Computed values

FeMnSSe, two-dimensional structure, uniaxially strained in-plane by -1.2%, normal to a shortest lattice vector by LDA (remark: doubtful) → magnetization M 0.3 μ_B/atom
AuCrS2 (P-3m1, no. 164) by RPBE → magnetization M 0.8 μ_B/atom
double perovskite Ba2O6RuY by PBE → magnetization M 0.3 μ_B/atom
Ag2Ni3O6Pb2 (P-31m, no. 162) by r²SCAN → magnetization M 0.0 μ_B/atom
NiS (Fm-3m, no. 225), under uniaxial strain of +1.5% in the [111] direction by LDA → magnetization M 0.0 μ_B/atom
Se4SnV (P2/m, no. 10) by r2SCAN+rVV10 → magnetization M 0.2 μ_B/atom
CuFe2Co2Ni7 (P-4m2) by r²SCAN → magnetization M 1.2 μ_B/atom
Ni3O6S (R3, no. 146), (0001)-plane biaxial strain: +1.5% by PBE (remark: not the ground state) → magnetization M 0.6 μ_B/atom
CoEu2O7Sn2 (P-42_1m, no. 113) by PBE+U → magnetization M 1.4 μ_B/atom
ordered MnSb0.75As0.25 (P-6m2, no. 187) by revTPSS → magnetization M 1.6 μ_B/atom
CoNiCu2 (Pmm2), +0.5% uniaxial strain along [001] by r²SCAN → magnetization M 0.6 μ_B/atom
CrCuS2 (R-3m, no. 166), under uniaxial strain of -1% in the [0001] direction by PBEsol → magnetization M 0.0 μ_B/atom
RbK2Ni2O4 (Cmcm) by r²SCAN → magnetization M 0.1 μ_B/atom
rutile-type CrO2 by LDA → magnetization M 0.7 μ_B/atom; vs measured: saturation moment per atom 0.667 μB (rutile)
Bi2O6SrTi (P4/mmm, no. 123) by r²SCAN → magnetization M 0.2 μ_B/atom
O2V (I4/mmm, no. 139) by PBE → magnetization M 0.3 μ_B/atom
FeNaO6Sn2 (C2/c, no. 15), in the ferromagnetic phase by PBEsol → magnetization M 0.5 μ_B/atom
AlCo2Ti (P4/mmm, no. 123) by PBE → magnetization M 0.3 μ_B/atom; vs measured: AlCo2Ti (Heusler): saturation moment per atom 0.185 μB
FeI2, two-dimensional structure, biaxial in-plane strain ε = +0.5% by HSE06 (remark: not the ground state) → magnetization M 1.3 μ_B/atom
Co2CuTa (P3m1, no. 156) by PW91 → magnetization M 0.7 μ_B/atom
CoF4Na (Cmmm, no. 65), (001)-plane biaxial strain: -1.5% by HSEsol → magnetization M 0.7 μ_B/atom
Cr2NiSe4 (Fd-3m, no. 227), under uniaxial strain of +0.75% in the [001] direction by PBE (remark: doubtful) → magnetization M 0.6 μ_B/atom
F2FeO2Tl (P-1, no. 2) by PBE+U → magnetization M 0.0 μ_B/atom
CoAg (P-6m2), -3% biaxial strain in the (11-20) plane by PBE → magnetization M 0.8 μ_B/atom
HfTiVN3 (C2/c) by LAK → magnetization M 0.3 μ_B/atom
L11 CoPt (R-3m, no. 166) by r²SCAN (remark: not the ground state) → magnetization M 0.0 μ_B/atom; vs measured: CoPt (tetragonal, P4/mmm): saturation moment per atom 1.18 μB
Be3CoMnZn3 (P-4m2, no. 115) by r²SCAN → magnetization M 0.4 μ_B/atom
RhCo (P-6m2), +1.5% biaxial strain in the (11-20) plane by PBE+SOC → magnetization M 1.2 μ_B/atom
CoCrF7Li2 (C2/m, no. 12) by PBE+U → magnetization M 0.3 μ_B/atom
CsFeS2 (Immm, no. 71), under uniaxial strain of +0.5% in the [010] direction by PBEsol → magnetization M 0.0 μ_B/atom
CdMnO2 (R-3m, no. 166), (0001)-plane biaxial strain: +2.25% by revPBE (remark: not the ground state) → magnetization M 1.2 μ_B/atom
Co5Fe3 (Amm2, no. 38), (001)-plane biaxial strain: -1.2% by PBEsol → magnetization M 1.9 μ_B/atom